Simulation summary

With PBEsol, we obtain for Cs2NaRhI4Br2 (space group C2/m) a formation energy of -1.23 eV/atom.

With MACE-MPA-0 (machine-learned potential), we obtain for tetragonal V₂TaN₃ (space group P4/mmm, No. 123) an elastic constant C44 of 91.97 GPa, a Poisson's ratio νH in the Hill approximation of 0.305, a longitudinal wave speed cL in a polycrystal of 7.080 km/s, a vt (polycrystal) of 3.749 km/s and a Debye characteristic temperature from elastic data of 559.0 K.